{"formula": "amorphous SiO2 with 4.1 OH per nm²", "case": "tris(methylcyclopentadienyl)yttrium adsorbed, 1.45 nm² cell", "xc": "rev-vdW-DF2//r2SCAN+rVV10", "remark": "not checked against measurements; one patch of a glass that a learned potential made; the slab has a lower form", "non-dissociative adsorption energy (negative if bound) [eV]": -1.25}